Within LAK, B20 cobalt monosilicide (001) (13.2 Å thick) is found to have an electron work function of 4.53 eV. As measured, CoSi (P213) has a work function of 4.87 eV (polycrystal).